Q: What does DD-PBE0 on HSE06 geometries give for a technetium substitutional on titanium in rutile titanium dioxide (charge 0, spin 3/2, about D2h symmetry, nucleus: Ti with 6 O at 1.93 to 2.00 Å, 2.98 Å from the atom with the most spin, mean of 2 alike) (remark: hardly checked against measurements for such a metal)?
A: The isotropic ⁴⁷Ti hyperfine coupling a is -2.57 MHz and the axial ⁴⁷Ti hyperfine coupling b (A∥ = a + 2b) is -0.17 MHz.

Task: estimate the PBEsol on HSE06 geometries result for a cobalt substitutional on titanium in tetragonal strontium titanate (charge -1, spin 2, about C1 symmetry, nucleus: Ti with 6 O at 1.84 to 2.04 Å, 3.87 Å from the atom with the most spin, mean of 3 alike) (remark: hardly checked against measurements for such a metal; the ground state is unsure; some of the distortion may be the host's own).
Answer: isotropic ⁴⁷Ti hyperfine coupling a -1.87 MHz and axial ⁴⁷Ti hyperfine coupling b (A∥ = a + 2b) -0.33 MHz